First-principles data

| crystal | space group | case | theory | remark | EA [eV] | expt. |
|---|---|---|---|---|---|---|
| indium aluminum nitride (InAl2N3) | Cc, no. 9 | (010) facet, thickness t = 4.9 Å | LDA | - | 4.3 | - |
| ordered In0.2Ga0.6Al0.2P(010) | Cm, no. 8 | thickness t = 7.8 Å | r²SCAN | - | 4.1 | - |
| UO2F2 | - | Se substituting for F in a sheet, 1 in 14 | BEEF-vdW | doubtful: the result may have an error that comes from the set-up or the analysis | 7.8 | - |
| Ca5As4P4 | C2/m | (010) surface, 18.1 Å film | r²SCAN | - | 2.4 | - |
| barium silver aluminum hydride (BaAgAlH6) | F-43m, no. 216 | (110) facet, thickness t = 10.8 Å | PBEsol | - | 3.8 | - |
| indium aluminum selenide (InAlSe3) | R3m, no. 160 | two-dimensional crystal, thickness 1 layer | HSE06+D3(BJ) | doubtful | 5.2 | - |
| MgV4S8 | F-43m | (001) surface, 14.6 Å film | r²SCAN | - | 5.5 | - |
| copper cadmium aluminum sulfide (CuCdAlS3) | Cm, no. 8 | (010) facet, thickness t = 7.6 Å | vdW-DF2 | - | 3.8 | - |
| SrHN(110) | I4mm, no. 107 | thickness t = 10.6 Å | optB88-vdW | - | 1.3 | - |
| CuThPO(100) | P4/nmm, no. 129 | thickness t = 7.7 Å | HSE06 | - | 2.9 | - |
| Al3GaN3As(11-20) | P3m1, no. 156 | thickness t = 4.9 Å | HSE06 | - | 3.6 | - |
| K3Na3Bi2 | P3m1 | (11-20) surface, 14.1 Å film | HSE06 | - | 2.5 | - |
| tetragonal barium dioxide(100) | I4/mmm, no. 139 | thickness t = 15.1 Å | HSE06 | - | 1.2 | - |
| mercury indium lead chloride (HgIn2PbCl4) | C2/m, no. 12 | (010) facet, thickness t = 8.7 Å | PBEsol | - | 3.4 | - |
| HgGeSe | Pmn21 | (110) surface, 9.9 Å film | PBEsol | - | 4.3 | - |
| BaEu2NiO5 | Immm | (100) surface, 3.8 Å film | HSE06 | doubtful | 2.4 | - |
| radium calcium antimonide (RaCa2Sb2) | P-3m1, no. 164 | (10-11) facet, thickness t = 11.9 Å | N12 | - | 1.9 | - |
| CsZnI3 | C2/m | (001) surface, 12.3 Å film | PBEsol | - | 2.4 | - |
| tin(II) oxide(010) | P2_12_12_1, no. 19 | thickness t = 10.9 Å | r²SCAN | - | 3.7 | SnO (P4/nmm): electron affinity 3.8 eV (printed film about 4 nm thick, UPS) |
| calcium vanadium oxide (CaV3O8) | C2/m, no. 12 | (110) facet, thickness t = 9.3 Å | r²SCAN | - | 4.7 | - |
| strontium zinc oxide (Sr2Zn3O5) | Immm, no. 71 | (010) facet, thickness t = 6.3 Å | HSE12s | - | 2.5 | - |
| Na3Sr3Sb2Bi | P-62m | (10-10) surface, 21.3 Å film | HSE06 | - | 2.2 | - |
| BaOsF6 | R-3 | (11-20) surface, 7.5 Å film | r²SCAN | - | 4.8 | - |
| Cd2SeTe | Pmn21 | (010) surface, 8.9 Å film | LDA | - | 4.5 | - |